First-principles data

According to transition-state theory on rev-vdW-DF2//r2SCAN+rVV10 (no better than guessing on published processes), the initial uptake of tricarbonyl(trimethylenemethane)ruthenium after the inhibitor thiophene (100 Pa; a layer with a one-molecule gap in each cell wherever it stays) on clean Ru(0001) vs. SiOCH modelled as methylated a-SiO<sub>2</sub> with 2.8 Si-CH<sub>3</sub>/nm² and 1.4 OH/nm² (precursor at 10 Pa) (remark: this method missed its lab check on sticking probabilities; first steps on ideal surfaces, not a film's selectivity; one patch of a glass that a learned potential made; the limits are for a further step that takes 1 s or no time; the slab may have a lower form; this approach missed its lab check on selectivity; uptake on Ru(0001) is rough; uptake on SiOCH may be too low) has a lower bound on log10 of the ratio of uptake rates, Ru(0001) to SiOCH, at 250 °C of 7.6, a lower bound on log10 of the ratio of uptake rates, Ru(0001) to SiOCH, at 350 °C of 6.4, an upper estimate of log10 of the uptake rate on Ru(0001) relative to SiOCH at 250 °C of 10.0 and an upper estimate of log10 of the uptake rate on Ru(0001) relative to SiOCH at 350 °C of 10.5.